First-principles data

hexagonal AgLaNi (P6̄m2) was studied in PET-OMat-S (machine-learned potential) (remark: without LO-TO splitting), where its ω_max(Γ) equals 184 cm^-1.

rhombohedral ordered Cd₀.₈Zn₀.₂S₀.₆Se₀.₄ (R3m) (+2.4% isotropic strain within the (0001) plane) was studied in DFT-PBEsol, where its volume equals 26 A^3/atom.

Within DFT-r2SCAN, tetragonal N₂NbV (P4/mmm) is found to have a calculated energy gap of 0.0 eV.

cubic perovskite AlO₃Y was studied in optB88-vdW, where its calculated energy gap equals 2.9 eV.